DFT results

Crystal	Space group	System	Method	Remark	Effective mass of electrons [m₀]	measured
InBN$_{2}$	P$\bar{4}$m2	-	DFT-PBEsol	-	0.16	-
cubic aluminium phosphide	-	-	DFT-PBEsol	-	0.32	-
BeCl$_{2}$ (beryllium chloride)	P3$_{1}$21	-	DFT-PBEsol	-	0.43	-
RbNa$_{3}$Br$_{4}$	Pm$\bar{3}$m	-	DFT (LDA)	-	0.32	-
BaCu$_{2}$Se$_{2}$	I4/mmm	-1% biaxial strain in the (001) plane	DFT-r2SCAN	-	0.25	-
CsK$_{3}$I$_{4}$	Pm$\bar{3}$m	-	PBEsol+D3	-	0.33	-
rock-salt strontia	-	+2.25% biaxial strain in the (001) plane	DFT-PBEsol	-	0.51	unstrained SrO (Fm-3m): electron mass 0.77 m_e (polaron, Hall mobility)
rhombohedral KNbO3	R3m	-2.25% biaxial strain in the (0001) plane	DFT-PBEsol	-	0.56	-
ScInN$_{2}$	R3m	-	DFT-PBE	-	0.20	-
In$_{3}$P$_{2}$As	I$\bar{4}$m2	-	DFT-PBE	-	0.03	-
Al3PAs2	I-4m2	-	DFT-PBE	doubtful	0.33	-
InAl$_{2}$As$_{3}$	I$\bar{4}$m2	-	DFT-PBE	-	0.06	-
BN (boron nitride)	F$\bar{4}$3m	-1% biaxial strain in the (111) plane	PW91	-	0.39	-
AlN (aluminum nitride)	-	+3% biaxial strain in the (0001) plane	DFT-PBE	-	0.28	-
Mg4H5F3	Imm2	-	DFT-PBE	-	0.53	-
GeSi$_{3}$	P3m1	+1.6% biaxial strain in the (0001) plane, other dimensions held	GFN1-xTB (tight binding)	-	0.31	-
Mg3CdTe4	Cm	-	DFT-PBEsol	-	0.15	-
Rb$_{3}$NbO$_{8}$	I$\bar{4}$2m	-	DFT (LDA)	-	1.80	-
MgZnO$_{2}$	P$\bar{6}$m2	-	r2SCAN+D3(BJ)	-	0.27	-
GaP (gallium(III) phosphide)	-	-	DFT-PBEsol	-	0.30	electron mass 0.35 m_e (zincblende)
fluorite calcium fluoride	-	at 2 GPa	DFT-r2SCAN	-	0.56	-
scheelite-type BaMoO4	I41/a	at 12 GPa	DFT (LDA)	-	1.64	-
K2PdBr4	P4/mmm	+1% uniaxial strain along [001]	WC	-	0.78	-
Mg$_{2}$PI	R$\bar{3}$m	-	DFT (LDA)	-	0.26	-